Formula; Space group; Theory; Result
monoclinic Ti2V2O7; C2/m; r2SCAN+U; computed minimum direct band gap 1.51 eV
CuAlTeS; Cc; HSE06; heat of formation -0.71 eV atom⁻¹